Simulation summary

hybrid DFT (HSE06) predicts that the (001) SrPd4Si2 surface (P42/mnm, No. 136) (9.4 Å thin film) (remark: doubtful) has an average DOS within approximately ±0.2 eV of the Fermi level of 0.505 states/eV per atom.
DFT (r2SCAN) gives the (110) surface of Ti4AuIn3 (P4/mmm) (8.3 Å film) an average DOS within approximately ±0.2 eV of the Fermi level of 1.220 states/eV per atom.